Simulation summary

| Formula | Symmetry | Theory | Result |
|---|---|---|---|
| In1 Zn1 | Pm-3m | r2SCAN | bare plasma frequency ωpl 12.05 eV; r.m.s. Fermi speed 17.4 ×10⁵ m/s; ρ0λ product 6.02 ×10⁻¹⁶ Ω m² |
| Na3BiCr2S6 | C2/m | r2SCAN shifted to the HSE06 gap | n(589 nm) nearly ⊥ ab 2.74; n (λ = 589 nm, E at 4° to a) 3.10; real part of the refractive index for E ∥ b at 589 nm 3.26 |